Computed values

formula; case; functional; remark; C_Q(¹⁷O) [MHz]
a-InGaZnO4 cooled at a rate of 3 × 10¹² K/s; O atom (bonded to 3 In and 1 Ga at 2.06 to 2.35 Å), non-defective cell, melt-quench realization 7; HSE06 on r2SCAN geometries; "such values missed their lab check; a learned potential made the glass"; 3.01